Q: What does PET-OMAD-S (machine-learned potential) give for a two-dimensional crystal of Ga₄TeSeS₂?
A: The energy of mixing from Ga2SeS and Ga2TeS as such sheets is 2.617 meV/atom.